In vacancy with 2 added H atoms near the amorphous Al2O3/bixbyite In2O3(001) interface, site in bixbyite In2O3, depth 3.7 Å, origin at interface 1 | HSE06 (remark: one site in one model; not checked against measurements) | binding energy (positive if bound) relative to 2 separate atoms of interstitial H 7.3 Å into the bixbyite In2O3 (Fermi level at the VBM of bixbyite In2O3) 0.50 eV | binding energy (positive if bound) relative to 2 separate atoms of interstitial H 7.3 Å into the bixbyite In2O3 (Fermi level at mid-gap of bixbyite In2O3) 2.29 eV | binding energy (positive if bound) relative to 2 separate atoms of interstitial H 7.3 Å into the bixbyite In2O3 (Fermi level at the CBM of bixbyite In2O3) 3.84 eV